DFT results

Calculations on trigonal Al1 C3 N1 Si3 (P3m1) with DFT-HSE06 yield a theoretical minimum vertical gap between the valence and conduction bands of 4.58 eV, a ρ of 3.24 g/cm3 and an E_hull (compound itself excluded from the hull) of 26 meV/atom. With DFT-r2SCAN, we obtain for hexagonal P5 Sc4 Zr1 (P63/mmc) (spin-orbit: if heavy) an Allen-Dynes logarithmic average frequency ωln (r2SCAN, any SOC correction included) of 20.8 meV, a r2SCAN London penetration depth λL in the clean limit, including any SOC correction of 122 nm, an intrinsic coherence length ξ0 (r²SCAN, SOC-corrected where applicable) of 30 nm, a relative width of the superconducting gap distribution on the Fermi surface in r2SCAN, with any spin-orbit coupling correction of 67 % and a product λ⟨ω²⟩ of EPC constant and mean square phonon frequency in r2SCAN, with any SOC correction of 458 meV².